At the level of a mean-field microkinetic model on optB88-vdW//rev-vdW-DF2 (worse than guessing on published processes), thermal ALD of Ir on Ir(100) using sequential pulses of Ir(acac)3, O₃ and H₂ (doses: 10 Pa for 2 s then 100 Pa for 10 s then 100 Pa for 10 s, with 5 s purges, acac: acetylacetonate) (remark: this model missed its lab check; the model has no sink for the precursor's carbon, so any that stays limits growth; saturation is unsure, as dense layers rebuild the surface; self-limited growth) shows a net growth per cycle (GPC) of Ir at 100 °C of 0.81 atoms/nm², a net growth per cycle (GPC) of Ir at 200 °C of 0.77 atoms/nm² and a net growth per cycle (GPC) of Ir at 300 °C of 0.64 atoms/nm².